{"formula": "AgZnIn", "sg": "#129", "xc": "DFT (r2SCAN)", "color coordinate L*": 93, "CIE 1976 a* coordinate": -1, "color parameter b*": 1, "colour coordinate C* (CIELAB)": 2}
{"formula": "CsAg2VSe4", "sg": "#40", "xc": "r2SCAN+rVV10", "number of electrons in occupied 4p states per Se atom": 4.7, "mean energy of the filled selenium 4p states measured from the valence band edge [eV]": -2.65}
{"formula": "Mg4Au3Ge", "sg": "#123", "xc": "DFT (r2SCAN)", "Fermi-level DOS including spin-orbit effects [per eV per atom]": 0.28}
{"formula": "Y2In", "sg": "#194", "xc": "DFT (r2SCAN)", "compression modulus [GPa]": 57}
{"formula": "La4NiRh", "sg": "P21/m", "xc": "DFT (r2SCAN)", "ε2^inter(0.5 eV)": 90, "ε2^inter(0.75 eV)": 60, "ε2^inter(1 eV)": 39, "ε2^inter(1.25 eV)": 31, "ε2^inter(1.5 eV)": 24, "ε2^inter(2 eV)": 17}
{"formula": "Ti3NiIr2In2Ga", "sg": "Amm2", "xc": "DFT (r2SCAN)", "V/N [Å³/atom]": 16}
{"formula": "CsAgTc2O8", "sg": "#12", "xc": "DFT (r2SCAN)", "number of electrons in occupied 2p states per O atom": 4.7, "mean energy of the filled oxygen 2p states measured from the valence band edge [eV]": -3.09}
{"formula": "C3H12BiCl3N6S3", "sg": "#9", "xc": "r2SCAN+rVV10", "hole mass 18° off the ab-plane normal [m_e]": 3.5, "hole effective mass along [010] [m_e]": 7.6, "hole eff. mass (18° from a) [m_e]": 9.3}
{"formula": "Ta7Ru6B8", "sg": "#175", "xc": "DFT (r2SCAN)", "compression modulus [GPa]": 310}
{"formula": "Sc6Au5Zn", "sg": "Cmmm", "xc": "DFT (r2SCAN)", "mean atoms-in-molecules (AIM) basin volume for Sc [Å³]": 11.2, "mean atoms-in-molecules (AIM) basin volume for Au [Å³]": 28.7, "mean atoms-in-molecules (AIM) basin volume for Zn [Å³]": 20.7}
{"formula": "Y3Zn8Ga3", "sg": "#71", "xc": "DFT (r2SCAN)", "width of the hyperbolic frequency range [eV]": 0.00, "mean imaginary dielectric constant ε₂ due to interband transitions at wavelengths of 800 to 2500 nm": 47}
{"formula": "Li5OsO6", "sg": "#12", "xc": "DFT (r2SCAN)", "number of electrons in occupied 5d states per Os atom": 4.8, "mean energy of the filled osmium 5d states measured from the valence band edge [eV]": -6.48, "number of electrons in occupied 2p states per O atom": 5.0, "mean energy of the filled oxygen 2p states measured from the valence band edge [eV]": -3.57}